DFT results

Q: What does PBEsol give for Ni8Si [I4/mmm]?
A: The net magnetic moment is 0.27 μB per atom.

Task: estimate the ωB97X result for CsRb2MnO4 [I-42m, no. 121].
Answer: net magnetic moment 0.25 μB per atom